## hexagonal MnFeGe in P-62m, no. 189
r²SCAN results
bulk resistivity times mean free path along the axis where the product is largest: 27.7 ×10⁻¹⁶ Ω m²
current spin polarization: 73 %

## monoclinic Ag₂VF₇ in C2/c, no. 15
r²SCAN results
valence-band separation E_v1 − E_v2: 0.27 eV

## monoclinic Ca₅SnS₆ in C2/m, no. 12
r²SCAN results
valence-band separation E_v1 − E_v2: 1.11 eV

## Cu3RuO6 in R-3
r²SCAN results
Cu magnetic moment: -0.29 Bohr magnetons